Compound; Symmetry; System; Theory; Result
C2Si3; Cm; -; PET-OMAD-S (machine-learned potential); highest zone-centre vibration of the computed cell 1025 cm⁻¹
tungsten(IV) oxide; R3m, no. 160; -; r²SCAN+D3(BJ); highest zone-centre vibration of the computed cell 739.1 cm⁻¹
AsIn₃N₂; Cmc2₁, no. 36; -; DFT-PBEsol; "highest zone-centre vibration of the computed cell 523.4 cm⁻¹; energy of mixing from InN and InAs in the P63mc structure 70.72 meV/atom"
Au₄Ti; I4/m, no. 87; -; SevenNet-l3i5 (machine-learned potential); highest zone-centre vibration of the computed cell 175.9 cm⁻¹
BaBi₂Cs₂Sr; P-4m2, no. 115; -; PET-OMAD-S (machine-learned potential); "highest zone-centre vibration of the computed cell 121.0 cm⁻¹; energy of mixing from CsSrBi and CsBaBi in the P4/nmm structure 5.865 meV/atom"
Cu₄GeS₃Se₅SiZn₂; P1, no. 1; -; DFT-HSE06; "highest zone-centre vibration of the computed cell 488.0 cm⁻¹; energy of mixing from Cu4Zn2Si2Se5S3 and Cu4Zn2Ge2Se5S3 in the P1 structure -1.140 meV/atom"
MgO₂V; C2/m, no. 12; +2% [100] uniaxial strain, lateral dimensions fixed; DFT-PBEsol; "highest zone-centre vibration of the computed cell 548.7 cm⁻¹; largest spin moment on one atom 2.218 μB; energy relative to the unstrained cell 3.149 meV/atom; uniaxial stress, positive in tension 5.764 GPa"
Sn3Si2Ge; Cm; -; DFT (LDA); highest zone-centre vibration of the computed cell 387.9 cm⁻¹